Calculated properties

GaFeCr₄Si₂ [I4/mcm] (double counting: fixed, kelvin: 600) was studied in PBEsol+DMFT at 600 K with a fixed double counting, paramagnetic, where its DMFT bandgap E_g in the PM phase equals 0.0 eV, its m*/m_DFT from DMFT equals 1.9, its γ per formula unit (DMFT) equals 67.5 mJ/(mol K²), its largest persistent on-site moment along one axis in the paramagnetic DMFT solution equals 1.1 μ_B and its largest instantaneous local magnetic moment along one axis from DMFT equals 2.02 μ_B. Cu₃Ni₃Co₈ [P4/mmm] was studied in PBEsol+DMFT at 600 K with a fixed double counting, paramagnetic, where its DMFT bandgap E_g in the PM phase equals 0.0 eV, its m*/m_DFT from DMFT equals 2.2, its γ per formula unit (DMFT) equals 156.7 mJ/(mol K²), its largest instantaneous local magnetic moment along one axis from DMFT equals 1.64 μ_B and its largest persistent on-site moment along one axis in the paramagnetic DMFT solution equals 0.9 μ_B. Within PBEsol+DMFT at 600 K, paramagnetic, VMnCl₅ [C2/m] (double counting: following, kelvin: 600) is found to have a DMFT bandgap E_g in the PM phase of 0.8 eV, a largest persistent on-site moment along one axis in the paramagnetic DMFT solution of 4.8 μ_B and a largest instantaneous local magnetic moment along one axis from DMFT of 4.86 μ_B. YPdO2 [R-3m] (double counting: following, kelvin: 600) was studied in PBEsol+DMFT at 600 K, paramagnetic, where its DMFT bandgap E_g in the PM phase equals 0.0 eV, its m*/m_DFT from DMFT equals 1.5, its γ per formula unit (DMFT) equals 2.3 mJ/(mol K²), its largest persistent on-site moment along one axis in the paramagnetic DMFT solution equals 0.1 μ_B and its largest instantaneous local magnetic moment along one axis from DMFT equals 0.89 μ_B. Within PBEsol+DMFT at 600 K with a fixed double counting, paramagnetic, CoMgGe [P4/nmm] (double counting: fixed, kelvin: 600) is found to have a DMFT bandgap E_g in the PM phase of 0.0 eV, a m*/m_DFT from DMFT of 1.3, a γ per formula unit (DMFT) of 5.4 mJ/(mol K²), a largest persistent on-site moment along one axis in the paramagnetic DMFT solution of 0.2 μ_B and a largest instantaneous local magnetic moment along one axis from DMFT of 1.37 μ_B. Within PBEsol+DMFT at 600 K, paramagnetic, FeKO₃ [Fd3̄m] (double counting: following, kelvin: 600) is found to have a DMFT bandgap E_g in the PM phase of 0.9 eV, a largest persistent on-site moment along one axis in the paramagnetic DMFT solution of 2.9 μ_B and a largest instantaneous local magnetic moment along one axis from DMFT of 3.14 μ_B. RuLiO₃ [R3̄] (double counting: following, kelvin: 600) was studied in PBEsol+DMFT at 600 K, paramagnetic, where its DMFT bandgap E_g in the PM phase equals 0.6 eV, its largest persistent on-site moment along one axis in the paramagnetic DMFT solution equals 2.2 μ_B and its largest instantaneous local magnetic moment along one axis from DMFT equals 2.58 μ_B. FeSbO4 [I41md] (double counting: following, kelvin: 600) was studied in PBEsol+DMFT at 600 K, paramagnetic, where its DMFT bandgap E_g in the PM phase equals 1.9 eV, its largest persistent on-site moment along one axis in the paramagnetic DMFT solution equals 4.7 μ_B and its largest instantaneous local magnetic moment along one axis from DMFT equals 4.74 μ_B.